[r²SCAN+rVV10] alpha-As2Te3 (C2/m, No. 12), As-site C (C_As), 4i site, CN = 3 (Te), mean d = 2.67 Å: distance from the C atom to its nearest neighbour, Te (charge +1) = 2.05 Å, displacement of the C atom from the lattice site (charge +1) = 0.90 Å, distance from the C atom to its nearest neighbour, Te (charge 0) = 2.08 Å, displacement of the C atom from the lattice site (charge 0) = 0.81 Å, distance from the C atom to its nearest neighbour, Te (charge -1) = 2.11 Å, displacement of the C atom from the lattice site (charge -1) = 0.70 Å